Computed values

[rev-vdW-DF2] AlCl3 adsorbed on Al-terminated Al3Ti(110) precovered with 6.4 I per nm², 1.4 nm² cell (remark: an adsorbed state may be short-lived; the layer has a lower arrangement that the search missed): longest Al-Cl bond length within the adsorbate = 2.14 Å